Compound  System  Method  Remark  Peak cross-section of the O K-edge absorption (1st of 3 peaks) [Mb]  Peak cross-section of the O K-edge absorption (2nd of 3 peaks) [Mb]  Peak cross-section of the O K-edge absorption (3rd of 3 peaks) [Mb]
amorphous phase of InGaZnO₄ (270 K/ps quench)  O atom (neighbours Ga at 1.83 Å (which has 4 O), Zn at 2.07 Å (4 O), Zn at 2.07 Å (3 O), In at 2.14 Å (6 O); 3.06 Å from the defect) at an O vacancy (charge +2; the missing O was bonded to 1 In, 1 Ga and 1 Zn; nearest metals Zn at 2.1 Å, In at 2.5 Å, Ga at 3.0 Å, Ga at 3.1 Å and Ga at 3.5 Å), broadened by 1 eV, energy scale aligned to the experimental peak of ZnO  r2SCAN with half a core hole  not checked against measurements; a learned potential made the glass  1.01  1.33  0.86